We ran GGA-PBEsol on Hf2ZrSnO8 [#111] (remark: doubtful: two programs disagree under PBEsol) and found that its effective mass of electrons is 0.88 m0.

We ran DFT-LDA on a Mn atom occupying a vanadium lattice site (8-fold site) in V5CAs3 [#193] (substituted fraction x = 1/20) and found that its D(E) averaged from about 0.4 eV below to about 0.4 eV above E_F is 0.895 states/eV per atom, its near-E_F spin polarization is 1.26 %, its total spin moment m_s of the cell is 3.006 μB and its largest atomic spin magnetic moment is 2.264 μB.

When an Ag atom occupying an In lattice site (site 1 of 3) in Y2PdIn8 [#123] (substituted fraction x = 1/24) is calculated with HSE (remark: doubtful), the substitution energy is 0.14 eV.

When Fe2CoNiPt2 [#38] is calculated with GGA-PBEsol, the total magnetic moment per atom is 1.48 Bohr magnetons per atom.

We ran r²SCAN on CrPd8 [#139] (remark: not the ground state; without LO-TO splitting) and found that its maximum zone-center phonon frequency (no LO-TO splitting) is 198 cm^-1.

When Rh substituting for Sn in Cu2ZnSnSe4 [I-42m] (1 in 4) is calculated with r2SCAN+D3(BJ)-ATM, the calculated energy of the lowest unoccupied state relative to the highest occupied state is 0.000 eV.

When Hf5Mn4Ga [#123] is calculated with r²SCAN, the D(E) averaged from about 0.2 eV below to about 0.2 eV above E_F is 1.139 states/eV per atom, the near-E_F spin polarization is -59.20 % and the largest atomic spin magnetic moment is 3.282 μB.

We ran HSE on a B atom occupying an O lattice site in MgY3O [#12] (substituted fraction x = 1/7) and found that its substitution energy is 5.33 eV.

We ran r2SCAN+rVV10 on a (110) slab of CsLiPbSe2 [#12] (t_film = 8.6 Å) and found that its IP is 4.02 eV.

We ran HSE on a Zn atom occupying an Al lattice site in LaCo4Al [#187] (substituted fraction x = 1/6) and found that its D(E) averaged from about 0.4 eV below to about 0.4 eV above E_F is 0.359 states/eV per atom, its near-E_F spin polarization is 4.80 %, its total spin moment m_s of the cell is 39.7 μB and its largest atomic spin magnetic moment is 2.157 μB.

When a (101) slab of Ta4NiP [#124] (t_film = 5.7 Å) is calculated with MACE-MPA-0 (machine-learned potential), the surface energy σ is 2.30 J m⁻².

We ran optPBE-vdW on a P atom occupying an As lattice site in chalcopyrite CdGeAs2 (substituted fraction x = 1/16) (remark: doubtful: it includes the strain energy of another functional's geometry) and found that its substitution energy is -0.03 eV.

When a neutral missing Ga atom (site 1 of 4) in Y2ScGa9 [#123] (24 atoms per supercell) is calculated with r²SCAN, the average outward displacement of the defect's nearest neighbors is -0.054 Å and the maximum atomic displacement in the host lattice is 0.259 Å.

When SrSn2Te3 [#164] is calculated with HISS, the calculated band gap E_g is 1.19 eV.

When a neutral missing Te atom (site 3 of 3) in Pb6SeTe5 [#47] (24 atoms per supercell) is calculated with HISS, the calculated maximum gap around the Fermi energy is 0.591 eV and the calculated energy of the lowest unoccupied state relative to the highest occupied state is 0.591 eV.

When an In atom occupying a Pd lattice site (site 4 of 4) in Y2ZrPd9 [#123] (substituted fraction x = 1/18) is calculated with r²SCAN, the substitution energy is 0.47 eV.